[N12] AlB2-type VB2, nitrogen incorporated on the boron sublattice, 1 in 16: substitutional energy = 3.94 eV
[DFT (r2SCAN)] Sr2ZnGa4Al3 (space group P-4m2), neutral strontium vacancy, 30-atom cell, from the pure elements: formation energy = 3.19 eV
[hybrid DFT (HSE06)] Ca4AgAu3Pb8 (space group I-42m): mean density of states in a window of roughly ±0.4 eV centred on EF = 0.395 states/eV per atom
[HISS] CaGa2Al (space group Pnma): mean density of states in a window of roughly ±0.4 eV centred on EF = 0.244 states/eV per atom
[hybrid DFT (HSE06)] NbMn2 (space group P6_3/mmc), neutral manganese vacancy (site 2 of 2), 36-atom cell, Nb-rich (remark: doubtful: it includes the strain energy of another functional's geometry): formation energy = 1.80 eV
[DFT-LDA] Fe5Co2Rh (space group I4/mmm): MCA energy (positive for easy-axis anisotropy) = -0.002 meV/atom, magnetocrystalline anisotropy energy per unit volume (positive values favor an easy axis) = -0.028 MJ/m³, orbital magnetic moment μL of the most magnetic species = 0.063 μ_B, ΔE_mix vs. Im-3m Fe5Rh3 and Im-3m Fe5Co3 = 23.52 meV/atom, ν_VRH = 0.310, longitudinal sound speed in the polycrystalline material = 6.352 km s⁻¹
[DFT (r2SCAN)] MnAs2F12, two-dimensional (2D) nanosheet: E_vac − E_VBM = 8.62 eV
[DFT (PBEsol)] TaIrCo (space group P6_3/mmc), (10-10) face, 7.3 Å film: workfunction = 3.80 eV
[DFT-LDA] PdCo2Ge2 (space group P4/mbm), (100) face, 13.6 Å film: workfunction = 4.86 eV
[DFT (PBEsol)] TaRuAu (space group I4mm), (110) face, 7.0 Å film: workfunction = 4.93 eV
[PET-OMAD-S (machine-learned potential)] ordered TiV2Mo0.5W0.5Si2 (space group Cm): cell volume per atom = 13.7 Å^3/atom
[hybrid DFT (HSE06)] Ru2Co3NiAl6 (space group Pmmm): mean density of states in a window of roughly ±0.4 eV centred on EF = 0.203 states/eV per atom
[DFT (PBEsol)] BaHgAsF (space group P4/nmm), (100) face, 4.4 Å film: surface energy per unit area = 0.53 J m-2
[DFT (r2SCAN)] Ta8Sn (space group I4/mmm), (100) face, 9.8 Å film: ⟨dNN⟩ = 2.778 angstrom, film thickness measured between the outermost atomic centers = 7.896 angstrom, shortest interatomic distance d_min = 2.673 angstrom
[WC] ScNbGe (space group I4/mmm), (001) surface, 22.2 Å film: workfunction = 2.96 eV
[HISS] Mo2GaC MAX phase, (10-10) face, 7.9 Å film (remark: doubtful: it includes the strain energy of another functional's geometry): surface energy per unit area = 2.93 J m-2
[DFT (PBEsol)] TaCo (space group P6_3/mmc), (10-10) face, 4.3 Å film: surface energy per unit area = 3.22 J m-2
[optB88-vdW] MoRh8 (space group I4/mmm): theoretical band-gap energy = 0.00 eV
[hybrid DFT (HSE06)] Sc2Ni2Si (space group Immm), (100) face, 3.9 Å film (remark: doubtful: it includes the strain energy of another functional's geometry): surface energy per unit area = 1.86 J m-2
[DFT (PBEsol)] H2ZnSO5 (space group C2/c), neutral S vacancy, 36-atom cell, from the pure elements: formation energy = 13.93 eV
[hybrid DFT (HSE06)] Ni5Ga4Al (space group P4/mmm), (110) surface, 4.1 Å film (remark: doubtful: it includes the strain energy of another functional's geometry): surface energy per unit area = 1.39 J m-2
[MACE-MPA-0 (machine-learned potential)] Ag4SnSe5 (space group I4/m), (001) face, 10.9 Å film: surface energy per unit area = 0.20 J m-2
[PET-OMat-S (machine-learned potential)] Rb2NiCl5 (space group I4mm): compression modulus = 11 GPa
[DFT (r2SCAN)] NaCa3Ta4N8 (space group R-3m): ρ = 8.478 g/cm3, ⟨dNN⟩ = 2.223 angstrom, lattice constant a = 6.298 angstrom, c-axis lattice parameter = 16.75 angstrom, mean bond length at the Ca site for 6-fold coordination = 2.434 angstrom, mean bond length at the Na site for 6-fold coordination = 2.450 angstrom